Computed values

rVV10 run on C52H32N6 (#2), at 1.5 GPa (remark: doubtful: the cell isn't fully relaxed) finished: computed band gap = 1.27 eV
HSE06 run on Bi2SnTeSe4 (#1) finished: computed band gap = 1.17 eV
HISS run on YScNb3C4 (#8), +2.4% biaxial strain in the (001) plane finished: computed band gap = 0.00 eV
HISS run on C26H12F2N2O4 (P21/c), at 0.5 GPa finished: computed band gap = 2.67 eV
evGW@r2SCAN run on chalcopyrite AgAlSe2 finished: computed band gap = 2.65 eV [experiment: band gap = 2.55 eV (chalcopyrite)]
HSEsol+SOC run on Ba2Pt3CuSn4 (#115) finished: computed band gap = 0.00 eV
AM05 run on Ca2IrZnC (P4/mmm), at 20 GPa finished: computed band gap = 0.00 eV
r²SCAN run on K5AgO2Po (#123) finished: computed band gap = 1.69 eV